Computed values

r²SCAN+rVV10 predicts that a surface Si atom (bonded to 2 Si and Ge, and to F of the adsorbate; 0.5 Å below the adsorbate-free surface's top heavy atom) beside reacted SF6 (split into F3S (on Ge), F (on Ge) and 2 × F (on Si)) on clean p(2×2)-reconstructed Si0.5Ge0.5(100) surface with asymmetric dimers (surface concentration Γ = 0.82 nm⁻²) (remark: one random arrangement of the alloy; other products may be lower) has a bond length Si-Si of 2.36 Å, a bond length Si-Ge of 2.47 Å and a bond length Si-F (to the adsorbate) of 1.60 Å.